{"compound": "reaction ScCl3* + SiH3* → ScCl2* + SiH3Cl* on Sc/Si-terminated ScSi(010) (axes c < a < b)", "method": "rev-vdW-DF2", "remark": "this method missed its lab check; no saddle was found on the path", "energy barrier of the proposed pathway from the isolated adsorbed reactants [eV]": 2.39}